[r2SCAN meta-GGA] Sr₃Si₂N₂ [P2₁/m]: majority-minus-minority spin polarisation of the current = 0.0 %, lowest Drude plasma frequency in any crystal direction = 0.44 eV, maximum directional plasma frequency ωp,max = 3.74 eV, resistivity–MFP product = 49.6 10⁻¹⁶ Ω m², ρλ along the best axis = 17.5 10⁻¹⁶ Ω m², Fermi speed = 4.98 10⁵ m/s
[r2SCAN meta-GGA] La3Ru2Ge3 [Cmcm]: majority-minus-minority spin polarisation of the current = 0.0 %, lowest Drude plasma frequency in any crystal direction = 1.21 eV, maximum directional plasma frequency ωp,max = 2.43 eV, resistivity–MFP product = 33.4 10⁻¹⁶ Ω m², ρλ along the best axis = 22.2 10⁻¹⁶ Ω m², product of bulk resistivity and mean free path along the least favourable axis = 59.8 10⁻¹⁶ Ω m²
[r2SCAN meta-GGA] Th₆Si₅Te₃ [R3̄m]: majority-minus-minority spin polarisation of the current = 0.0 %, maximum directional plasma frequency ωp,max = 4.77 eV, resistivity–MFP product = 21.3 10⁻¹⁶ Ω m², ρλ along the best axis = 14.4 10⁻¹⁶ Ω m², Fermi velocity (RMS average) = 6.16 10⁵ m/s
[r2SCAN meta-GGA] Nb₄TcTe₄ [I4/m]: majority-minus-minority spin polarisation of the current = 0.0 %, lowest Drude plasma frequency in any crystal direction = 1.61 eV, maximum directional plasma frequency ωp,max = 1.76 eV, resistivity–MFP product = 38.2 10⁻¹⁶ Ω m², ρλ along the best axis = 31.8 10⁻¹⁶ Ω m², product of bulk resistivity and mean free path along the least favourable axis = 42.5 10⁻¹⁶ Ω m²
[r2SCAN meta-GGA] Pd₅Al₃ [Pbam]: majority-minus-minority spin polarisation of the current = 0.0 %, lowest Drude plasma frequency in any crystal direction = 3.47 eV, maximum directional plasma frequency ωp,max = 4.08 eV, resistivity–MFP product = 17.6 10⁻¹⁶ Ω m², ρλ along the best axis = 15.2 10⁻¹⁶ Ω m², product of bulk resistivity and mean free path along the least favourable axis = 20.5 10⁻¹⁶ Ω m²
[r2SCAN+rVV10] CaInN [Cmcm]: majority-minus-minority spin polarisation of the current = 0.0 %, Fermi velocity (RMS average) = 7.37 10⁵ m/s, lowest Drude plasma frequency in any crystal direction = 0.70 eV, resistivity–MFP product = 122.1 10⁻¹⁶ Ω m², ρλ along the best axis = 50.1 10⁻¹⁶ Ω m², product of bulk resistivity and mean free path along the least favourable axis = 465.9 10⁻¹⁶ Ω m²
[r2SCAN meta-GGA] Ca₃Pd [Pnma]: majority-minus-minority spin polarisation of the current = 0.0 %, lowest Drude plasma frequency in any crystal direction = 2.34 eV, maximum directional plasma frequency ωp,max = 2.85 eV, resistivity–MFP product = 28.5 10⁻¹⁶ Ω m², ρλ along the best axis = 25.0 10⁻¹⁶ Ω m², product of bulk resistivity and mean free path along the least favourable axis = 35.2 10⁻¹⁶ Ω m²
[r2SCAN meta-GGA] WNi₄ [I4/m]: majority-minus-minority spin polarisation of the current = 0.0 %, lowest Drude plasma frequency in any crystal direction = 2.86 eV, maximum directional plasma frequency ωp,max = 3.93 eV, resistivity–MFP product = 12.3 10⁻¹⁶ Ω m², ρλ along the best axis = 8.8 10⁻¹⁶ Ω m², product of bulk resistivity and mean free path along the least favourable axis = 15.3 10⁻¹⁶ Ω m²
[r2SCAN+rVV10] Y6C3I7 [Cm]: majority-minus-minority spin polarisation of the current = 0.0 %, Fermi velocity (RMS average) = 2.75 10⁵ m/s, lowest Drude plasma frequency in any crystal direction = 0.23 eV, resistivity–MFP product = 103.5 10⁻¹⁶ Ω m², ρλ along the best axis = 37.8 10⁻¹⁶ Ω m², max. plasma freq. = 2.06 eV
[r2SCAN meta-GGA] TaVAl₆ [P4/mmm]: majority-minus-minority spin polarisation of the current = 0.0 %, lowest Drude plasma frequency in any crystal direction = 1.43 eV, maximum directional plasma frequency ωp,max = 1.54 eV, resistivity–MFP product = 77.4 10⁻¹⁶ Ω m², ρλ along the best axis = 61.2 10⁻¹⁶ Ω m², product of bulk resistivity and mean free path along the least favourable axis = 89.2 10⁻¹⁶ Ω m²
[r2SCAN+rVV10] PrPt₂B₂C [I4/mmm]: majority-minus-minority spin polarisation of the current = 0.0 %, Fermi velocity (RMS average) = 6.28 10⁵ m/s, lowest Drude plasma frequency in any crystal direction = 5.06 eV, resistivity–MFP product = 12.8 10⁻¹⁶ Ω m², ρλ along the best axis = 11.7 10⁻¹⁶ Ω m², product of bulk resistivity and mean free path along the least favourable axis = 13.5 10⁻¹⁶ Ω m²
[r2SCAN+rVV10] ReAl [P4/nmm]: majority-minus-minority spin polarisation of the current = 0.0 %, Fermi velocity (RMS average) = 4.06 10⁵ m/s, lowest Drude plasma frequency in any crystal direction = 1.96 eV, resistivity–MFP product = 45.1 10⁻¹⁶ Ω m², ρλ along the best axis = 43.9 10⁻¹⁶ Ω m², product of bulk resistivity and mean free path along the least favourable axis = 47.8 10⁻¹⁶ Ω m²
[r2SCAN meta-GGA] Cs₂Nb₃Sn₅Br [R3̄m]: majority-minus-minority spin polarisation of the current = 0.0 %, lowest Drude plasma frequency in any crystal direction = 0.12 eV, maximum directional plasma frequency ωp,max = 3.99 eV, resistivity–MFP product = 29.9 10⁻¹⁶ Ω m², ρλ along the best axis = 19.9 10⁻¹⁶ Ω m², Fermi velocity (RMS average) = 6.22 10⁵ m/s
[r2SCAN+rVV10] Y6Ru2N3 [P4/mmm]: majority-minus-minority spin polarisation of the current = 0.0 %, Fermi velocity (RMS average) = 5.17 10⁵ m/s, lowest Drude plasma frequency in any crystal direction = 1.20 eV, resistivity–MFP product = 19.9 10⁻¹⁶ Ω m², ρλ along the best axis = 13.9 10⁻¹⁶ Ω m², product of bulk resistivity and mean free path along the least favourable axis = 141.4 10⁻¹⁶ Ω m²
[r2SCAN+rVV10] La4Y2B2N7 [C2/m]: majority-minus-minority spin polarisation of the current = 0.0 %, Fermi velocity (RMS average) = 4.46 10⁵ m/s, lowest Drude plasma frequency in any crystal direction = 0.84 eV, resistivity–MFP product = 80.7 10⁻¹⁶ Ω m², ρλ along the best axis = 38.1 10⁻¹⁶ Ω m², product of bulk resistivity and mean free path along the least favourable axis = 277.0 10⁻¹⁶ Ω m²
[r2SCAN meta-GGA] LuZnGe [P6₃/mmc]: majority-minus-minority spin polarisation of the current = 0.0 %, lowest Drude plasma frequency in any crystal direction = 1.62 eV, maximum directional plasma frequency ωp,max = 3.18 eV, resistivity–MFP product = 42.8 10⁻¹⁶ Ω m², ρλ along the best axis = 32.8 10⁻¹⁶ Ω m², product of bulk resistivity and mean free path along the least favourable axis = 109.7 10⁻¹⁶ Ω m²
[r2SCAN meta-GGA] Y2Cu2Cd [Cmmm]: majority-minus-minority spin polarisation of the current = 0.0 %
[r2SCAN+rVV10] Li₆GeSi [P2₁/m]: majority-minus-minority spin polarisation of the current = 0.0 %, Fermi velocity (RMS average) = 5.73 10⁵ m/s, lowest Drude plasma frequency in any crystal direction = 1.49 eV, resistivity–MFP product = 39.5 10⁻¹⁶ Ω m², ρλ along the best axis = 19.4 10⁻¹⁶ Ω m², product of bulk resistivity and mean free path along the least favourable axis = 98.7 10⁻¹⁶ Ω m²
[r2SCAN meta-GGA] Sr₃Pd₂Bi₂S [R3̄m]: majority-minus-minority spin polarisation of the current = 0.0 %, lowest Drude plasma frequency in any crystal direction = 0.47 eV, maximum directional plasma frequency ωp,max = 4.60 eV, resistivity–MFP product = 26.0 10⁻¹⁶ Ω m², ρλ along the best axis = 17.8 10⁻¹⁶ Ω m², product of bulk resistivity and mean free path along the least favourable axis = 321.7 10⁻¹⁶ Ω m²
[r2SCAN meta-GGA] Ba₃Ni₄P₄H₂ [P4mm]: majority-minus-minority spin polarisation of the current = 0.0 %, lowest Drude plasma frequency in any crystal direction = 0.31 eV, maximum directional plasma frequency ωp,max = 4.81 eV, resistivity–MFP product = 15.1 10⁻¹⁶ Ω m², ρλ along the best axis = 10.1 10⁻¹⁶ Ω m², product of bulk resistivity and mean free path along the least favourable axis = 959.8 10⁻¹⁶ Ω m²
[r2SCAN meta-GGA] ZrCuGa₂ [P4/mmm]: majority-minus-minority spin polarisation of the current = 0.0 %, lowest Drude plasma frequency in any crystal direction = 4.75 eV, maximum directional plasma frequency ωp,max = 5.58 eV, resistivity–MFP product = 14.6 10⁻¹⁶ Ω m², ρλ along the best axis = 11.4 10⁻¹⁶ Ω m², product of bulk resistivity and mean free path along the least favourable axis = 17.0 10⁻¹⁶ Ω m²
[r2SCAN meta-GGA] Ag₆BiO₈ [Fm3̄m]: majority-minus-minority spin polarisation of the current = 0.0 %, lowest Drude plasma frequency in any crystal direction = 2.18 eV, maximum directional plasma frequency ωp,max = 2.18 eV, resistivity–MFP product = 25.2 10⁻¹⁶ Ω m², ρλ along the best axis = 25.2 10⁻¹⁶ Ω m², product of bulk resistivity and mean free path along the least favourable axis = 25.2 10⁻¹⁶ Ω m²
[r2SCAN meta-GGA] NbCoSi [Pnma]: majority-minus-minority spin polarisation of the current = 0.0 %, lowest Drude plasma frequency in any crystal direction = 1.28 eV, maximum directional plasma frequency ωp,max = 1.83 eV, resistivity–MFP product = 46.6 10⁻¹⁶ Ω m², ρλ along the best axis = 36.0 10⁻¹⁶ Ω m², product of bulk resistivity and mean free path along the least favourable axis = 66.1 10⁻¹⁶ Ω m²
[r2SCAN meta-GGA] Mg6Ni16P7 [Fm-3m]: majority-minus-minority spin polarisation of the current = 0.0 %, lowest Drude plasma frequency in any crystal direction = 3.45 eV, maximum directional plasma frequency ωp,max = 3.45 eV, resistivity–MFP product = 16.8 10⁻¹⁶ Ω m², ρλ along the best axis = 16.8 10⁻¹⁶ Ω m², product of bulk resistivity and mean free path along the least favourable axis = 16.8 10⁻¹⁶ Ω m²
[r2SCAN+rVV10] SrTl₅PbH [P4/nmm]: majority-minus-minority spin polarisation of the current = 0.0 %, Fermi velocity (RMS average) = 8.81 10⁵ m/s, lowest Drude plasma frequency in any crystal direction = 1.07 eV, resistivity–MFP product = 18.4 10⁻¹⁶ Ω m², ρλ along the best axis = 12.5 10⁻¹⁶ Ω m², product of bulk resistivity and mean free path along the least favourable axis = 263.4 10⁻¹⁶ Ω m²
[r2SCAN meta-GGA] Th₃In [Pm3̄m]: majority-minus-minority spin polarisation of the current = 0.0 %, lowest Drude plasma frequency in any crystal direction = 4.24 eV, maximum directional plasma frequency ωp,max = 4.24 eV, resistivity–MFP product = 13.5 10⁻¹⁶ Ω m², ρλ along the best axis = 13.5 10⁻¹⁶ Ω m², product of bulk resistivity and mean free path along the least favourable axis = 13.5 10⁻¹⁶ Ω m²
[r2SCAN meta-GGA] TaPt₃ [Pmmn]: majority-minus-minority spin polarisation of the current = 0.0 %, lowest Drude plasma frequency in any crystal direction = 2.73 eV, maximum directional plasma frequency ωp,max = 4.32 eV, resistivity–MFP product = 16.0 10⁻¹⁶ Ω m², ρλ along the best axis = 12.8 10⁻¹⁶ Ω m², product of bulk resistivity and mean free path along the least favourable axis = 29.5 10⁻¹⁶ Ω m²
[r2SCAN+rVV10] ZrNi₄P₂ [P4₂/mnm]: majority-minus-minority spin polarisation of the current = 0.0 %, Fermi velocity (RMS average) = 2.47 10⁵ m/s, lowest Drude plasma frequency in any crystal direction = 3.27 eV, resistivity–MFP product = 12.0 10⁻¹⁶ Ω m², ρλ along the best axis = 10.7 10⁻¹⁶ Ω m², product of bulk resistivity and mean free path along the least favourable axis = 12.7 10⁻¹⁶ Ω m²
[r2SCAN meta-GGA] Li₁₁Ge₂Si₂ [C2/m]: majority-minus-minority spin polarisation of the current = 0.0 %, ratio of the highest to the intermediate plasma energy ħω_p = 1.7
[r2SCAN meta-GGA] SrNi2P2 [I4/mmm]: majority-minus-minority spin polarisation of the current = 0.0 %, lowest Drude plasma frequency in any crystal direction = 3.04 eV, maximum directional plasma frequency ωp,max = 5.59 eV, resistivity–MFP product = 10.8 10⁻¹⁶ Ω m², ρλ along the best axis = 8.3 10⁻¹⁶ Ω m², product of bulk resistivity and mean free path along the least favourable axis = 26.7 10⁻¹⁶ Ω m²
[r2SCAN meta-GGA] Ta₂Ni₃Pt₃ [P2₁/m]: majority-minus-minority spin polarisation of the current = 0.0 %, lowest Drude plasma frequency in any crystal direction = 1.98 eV, maximum directional plasma frequency ωp,max = 3.02 eV, resistivity–MFP product = 23.8 10⁻¹⁶ Ω m², ρλ along the best axis = 17.6 10⁻¹⁶ Ω m², product of bulk resistivity and mean free path along the least favourable axis = 37.6 10⁻¹⁶ Ω m²
[r2SCAN meta-GGA] ScReC₂ [P6₃/mmc]: majority-minus-minority spin polarisation of the current = 0.0 %, lowest Drude plasma frequency in any crystal direction = 0.28 eV, maximum directional plasma frequency ωp,max = 2.39 eV, resistivity–MFP product = 74.5 10⁻¹⁶ Ω m², ρλ along the best axis = 50.0 10⁻¹⁶ Ω m², Fermi speed = 5.35 10⁵ m/s